First-principles data

At the MACE-MPA-0 (machine-learned potential) level, Al1 As1 Ga1 In2 N3 in Pm shows an energy of mixing from In2GaAlN4 and In2GaAlAs4 in the Pm structure of 83.08 meV/atom.